Within PBEsol, ZrSiCSn (space group Pmm2) is found to have an enthalpy of formation of 0.31 eV atom⁻¹.
HfNb2CN2 (space group P-3m1) was studied in PBEsol (remark: doubtful: it includes the strain energy of another functional's geometry), where its enthalpy of formation equals -1.43 eV atom⁻¹.
δ-MoN (space group P6_3mc) was studied in optB88-vdW, where its enthalpy of formation equals -0.66 eV atom⁻¹. Measurements on MoN (phase not stated) find a formation enthalpy of -17 kcal/mol, or -0.369 eV/atom.
Within PBEsol, K2SrC2O6 (space group R-3m) is found to have an enthalpy of formation of -2.07 eV atom⁻¹.
Mo2VReS8 (space group Pmm2) was studied in PBE+D3(BJ), where its enthalpy of formation equals -0.87 eV atom⁻¹.
Mn2Rh2SbIn3 (space group Pm) was studied in MACE-MPA-0 (machine-learned potential), where its enthalpy of formation equals -0.12 eV atom⁻¹.
Within PBEsol, Ge5SSe2Te2 (space group Imm2) is found to have an enthalpy of formation of -0.15 eV atom⁻¹.
Within PET-OMat-S (machine-learned potential), ScAuC2 (space group P4/nmm) is found to have an enthalpy of formation of 0.25 eV atom⁻¹.
Pd3Ru2PtSi3 (space group Amm2) was studied in PBE (remark: doubtful: it includes the strain energy of another functional's geometry), where its enthalpy of formation equals -0.47 eV atom⁻¹.
Within PBE, Si3P4 (space group P6_3/m) is found to have an enthalpy of formation of 0.07 eV atom⁻¹.
Within PBE, In2GaAs3 (space group I-4m2) is found to have an enthalpy of formation of -0.26 eV atom⁻¹.
Within LAK, Sr2HfZrO6 (space group P4/mmm) (remark: doubtful: it includes the strain energy of another functional's geometry) is found to have an enthalpy of formation of -3.67 eV atom⁻¹.
MoCrBi4 (space group C2) was studied in PBEsol, where its enthalpy of formation equals 0.41 eV atom⁻¹.
Al3V3N8 (space group Pm) was studied in rev-vdW-DF2 (remark: doubtful: it includes the strain energy of another functional's geometry), where its enthalpy of formation equals -1.06 eV atom⁻¹.
Within SevenNet-l3i5 (machine-learned potential), CuInF4 (space group R-3m) is found to have an enthalpy of formation of -1.91 eV atom⁻¹.
GaAlInP3 (space group P3m1) was studied in PBEsol, where its enthalpy of formation equals -0.37 eV atom⁻¹.